{"compound": "amorphous WO3 with 4.1 OH per nm² (a model of tungsten's native oxide)", "system": "reaction Ru(PhEt)(Et-chd) → C16H21Ru* + H* (by C-H scission; Ru(PhEt)(Et-chd) = (1-ethyl-1,4-cyclohexadiene)(ethylbenzene)ruthenium), 1.46 nm² cell, gas at 10 Pa", "method": "transition-state theory on rev-vdW-DF2//r2SCAN+rVV10", "remark": "this method missed its lab check on sticking probabilities; a lower path may exist; an electron probably moves on adsorption; crowded by its periodic images; one patch of a glass that a learned potential made; the adsorbed molecule is an ion; the path runs on past a lower product; the path was followed in a higher electronic state; the product can fall back, so it assumes a further step that takes 1 s; with estimated vibrations", "log10 of the site-normalized net reaction rate in s⁻¹ at 150 °C, with competing channels neglected": -17.6, "log10 of the site-normalized net reaction rate in s⁻¹ at 250 °C, with competing channels neglected": -17.1, "log10 of the site-normalized net reaction rate in s⁻¹ at 350 °C, with competing channels neglected": -16.7, "log10 of the site-normalized net reaction rate in s⁻¹ at 450 °C, with competing channels neglected": -16.4}
{"compound": "W(110), with half a layer of O in threefold hollows (2×1)", "system": "HfCl4 adsorbed on a full inhibitor layer of (dimethylamino)trimethylsilane (bound by SiMe3(NMe2) → SiC3H9* + C2H6N*; 1.2 per nm²), 1.70 nm² cell", "method": "rev-vdW-DF2//r2SCAN+rVV10", "remark": "not checked against measurements", "adsorption energy for molecular (undissociated) adsorption, negative if favorable [eV]": -1.40}